Calculated properties

| compound | space group | theory | result | measured |
|---|---|---|---|---|
| CrPt5Sb | P4/mmm | DFT-r2SCAN | formation energy -0.34 eV per atom | - |
| orthorhombic samarium chromite | - | r2SCAN+U | distance to the next valence band of its spin 0.00 eV | - |
| Rh2ZrSi | Cmcm | DFT-r2SCAN | shear modulus 74.9 GPa; Young's modulus 201 GPa; Poisson ratio 0.34; density 8.80 g/cm³; hydrostatic bulk modulus 210 GPa; universal anisotropy index 1.5 | - |
| CrFeZn2 | P4mm | DFT-r2SCAN | field gradient Vzz (Cr) -2.22 ×10²¹ V/m²; field gradient's asymmetry (Cr) 0.00; quadrupole coupling size (Cr) 8.05 MHz; highest NQR line (Cr) 4.03 MHz; field gradient Vzz (Fe) 3.14 ×10²¹ V/m²; field gradient's asymmetry (Fe) 0.53 | - |
| phosphorus pentachloride | C2/m | r2SCAN+rVV10 | energy above hull 0.0 meV/atom; cohesive energy 2.51 eV/atom; density 2.33 g/cm³ | PCl5 (P4/n): density = 2100 kg/m³ (298 K) |
| FeNi6Rh | P-6m2 | DFT-r2SCAN | absorption of a small sphere in water (400 to 700 nm) 11 μm²/μm³; absorption of a small sphere in water (700 to 1350 nm) 3.3 μm²/μm³ | - |
| C5H7N3O2 | P-1 | r2SCAN+rVV10 | elastic constant (C11) 38.7 GPa; elastic constant (C12) 7.0 GPa; elastic constant (C13) 16.2 GPa; elastic constant (C22) 21.0 GPa; elastic constant (C23) 8.7 GPa; elastic constant (C33) 43.1 GPa | - |
| Cu2AlCl6 | P-1 | r2SCAN+U+rVV10 | calculated band gap 0.56 eV | - |
| BiMgPtO6 | P42nm | DFT-HSE06 | calculated least direct gap 1.25 eV | - |
| Cs3K2NpO6 | C2/m | DFT-r2SCAN | field gradient Vzz (K) 3.59 ×10²¹ V/m²; field gradient's asymmetry (K) 0.17; quadrupole coupling size (K) 5.23 MHz; highest NQR line (K) 2.63 MHz; field gradient Vzz (Np) -4.27 ×10²¹ V/m²; field gradient's asymmetry (Np) 0.33 | - |
| Hf6NiBi2 | P-62m | DFT-r2SCAN | elastic constant (C11) 208 GPa; elastic constant (C12) 91.1 GPa; elastic constant (C13) 79.9 GPa; elastic constant (C33) 177 GPa; elastic constant (C44) 81.8 GPa | - |
| La2Ni12P7 | P-6 | DFT-r2SCAN | electrons per atom (filled shells, La 5d) 2.6; electrons per atom (filled shells, La 4f) 0.2; band centre from the Fermi level (filled shells, La 4f) -2.50 eV; electrons per atom (filled shells, Ni 3d) 8.9; band centre from the Fermi level (filled shells, Ni 3d) -2.30 eV; electrons per atom (filled shells, P 3p) 3.8 | - |